[r2SCAN] Ca4Pd2Au (space group R-3m, #166): density of electronic states g(E) within roughly 0.2 eV on either side of the Fermi level = 0.410 states/eV per atom
[r2SCAN] palladium sulfide (space group P6_3/mmc, #194): density of electronic states g(E) within roughly 0.2 eV on either side of the Fermi level = 0.507 states/eV per atom
[PBEsol+SOC] Mn2Fe5Al (space group I4/mmm, #139): density of electronic states g(E) within roughly 0.2 eV on either side of the Fermi level = 1.250 states/eV per atom, largest on-site spin moment = 2.401 μB, largest single-atom μ_orb (magnitude) = 0.050 μB
[r2SCAN] Ta3VCo2 (space group Fmm2, #42), +1.5% strain along the [001] axis, no transverse cell relaxation: density of electronic states g(E) within roughly 0.2 eV on either side of the Fermi level = 0.916 states/eV per atom, strain energy = 3.479 meV/atom, uniaxial stress (tension positive) = 4.922 GPa
[LDA] Al2GaSb2As (space group I4mm, #107): density of electronic states g(E) within roughly 0.2 eV on either side of the Fermi level = 0.519 states/eV per atom
[BEEF-vdW] InSb (space group R-3m): density of electronic states g(E) within roughly 0.2 eV on either side of the Fermi level = 0.705 states/eV per atom, average Fermi velocity = 9.129 10⁵ m/s
[r2SCAN] MgVN2 (space group P6_3/mmc, #194), keeping the MgMoN2 lattice: density of electronic states g(E) within roughly 0.2 eV on either side of the Fermi level = 0.167 states/eV per atom, spin polarization around the Fermi energy = -72.45 %, largest on-site spin moment = 0.983 μB
[LDA] Mo2Cu3 (space group P4/nmm), on the lattice of Ta2Cu3: density of electronic states g(E) within roughly 0.2 eV on either side of the Fermi level = 0.672 states/eV per atom